Calculated properties

Formula & Space group & Case & Functional & Remark & Result \\
\hline
diamond cubic Si & Fd-3m & Sn on Si's site next to interstitial F, charge 0, spin 1/2, about Cs symmetry, nucleus: Sn with 1 F at 2.20 Å and 3 Si at 2.51 Å, part of the defect and with the most spin & DFT-HSE06 & this charge is never the stable one; probably depends on the cell's size; the isotropic part lacks core polarization & smallest-magnitude principal value of the ¹¹⁹Sn hyperfine tensor -817 MHz; A(¹¹⁹Sn) principal value (middle in magnitude) -818 MHz; A(¹¹⁹Sn) principal value (largest in magnitude) -1290 MHz \\
H + TaBr$_5$ → HBr + TaBr$_4$ (abstraction, gas phase) & - & - & transition-state theory with Eckart tunneling on ωB97M-V//ωB97X-D3(BJ) & not checked against measurements; strong spin-orbit coupling is left out & log10 of the high-pressure-limit rate constant (cm³ molecule⁻¹ s⁻¹) at 100 °C -12.2; log10 of the high-pressure-limit rate constant (cm³ molecule⁻¹ s⁻¹) at 200 °C -11.7; log10 of the high-pressure-limit rate constant (cm³ molecule⁻¹ s⁻¹) at 300 °C -11.4; log10 of the high-pressure-limit rate constant (cm³ molecule⁻¹ s⁻¹) at 400 °C -11.1 \\
wurtzite AlN with Mg on 33.3% of the cation sites and Ta on 16.7% of the cation sites & - & stress-free, one quasi-random Al24Mg16Ta8N48 cell & DFT-r2SCAN & not checked against measurements & a 3.279 angstrom; c 5.022 angstrom \\
a-InGaZnO (In:Ga:Zn = 10:1:1) & - & Zn atom (bonded to 4 O at 1.90 to 2.01 Å), defect-free, melt-quenched sample 1 & HSE06 on r²SCAN geometries & such values missed their lab check; a learned potential made the glass; the sign means little, as η is near 1 & ⁶⁷Zn quadrupolar coupling constant C_Q -18.9 MHz \\